[r²SCAN] filled skutterudite BaOs4Sb12, (1 0 0) surface plane: specific surface energy = 0.89 J/m2
[r²SCAN] Nb3In in Pm-3n, (211) surface: specific surface energy = 1.92 J/m2
[r²SCAN] Hf3BeN in Cmcm, (0 1 1) surface plane: specific surface energy = 2.21 J/m2
[r²SCAN] ZrVSn in I4/mmm, (1 1 4) surface plane: specific surface energy = 1.59 J/m2
[r²SCAN] ZrMn4Al8 in I4/mmm, (0 0 1) surface plane: specific surface energy = 1.75 J/m2
[r²SCAN] PrRh2Zn4 in P42/mnm, (1 1 0) surface plane: specific surface energy = 1.23 J/m2
[r²SCAN] calcium bismuth tantalate in Cmc21, (5 1 1) surface plane: specific surface energy = 1.08 J/m2
[r²SCAN] TmAgMo2O8 in P4/nnc, (112) surface: specific surface energy = 0.52 J/m2